tetragonal GdBiV2O8 [I-4m2] by r2SCAN+U -> ρ 5.87 g/cc, E_hull (compound itself excluded from the hull) 3 meV per atom
wurtzite GaN by an optimally tuned hybrid (PBE-based) -> SR exact-exchange weight from optimal tuning 22.0 %, spread of the Wannier function used for tuning 1.88 Å²